Formula	Case	Theory	Remark	Energy barrier with respect to the adsorbed state [eV]	Transition-state energy referenced to the reactants at infinite separation [eV]
non-crystalline RuO$_{2}$ skin on Ru(0001) carrying 3.8 OH groups per nm² (native oxide of ruthenium, modelled)	reaction RuCp2 → C10H9Ru* + H* (by C-H scission; RuCp2 = bis(cyclopentadienyl)ruthenium), supercell area of 1.57 nm²	RPBE//r2SCAN+rVV10	r2SCAN+rVV10 missed its lab check on barriers; a higher saddle may lie on the way; a lower path may exist; its electronic state is in doubt; one patch of a glass that a learned potential made	3.01	3.42